DFT results

With r2SCAN ΔSCF, we obtain for the point defect Rh_Ga in GaInO4Zn (space group P2/m, monoclinic) (Ga and Zn ordered in rows, charge +2, atom: Zn with 5 O at 1.95 to 2.27 Å, 3.4 Å from the defect) (remark: such values missed their lab check, which had only other elements) a binding-energy shift of the Zn 2p photoemission peak from its position in the defect-free material of 0.86 eV, an initial-state contribution to the Zn 2p core-level shift relative to the perfect crystal of 1.20 eV and a core-hole screening component of the zinc 2p XPS chemical shift vs. the defect-free crystal of -0.34 eV.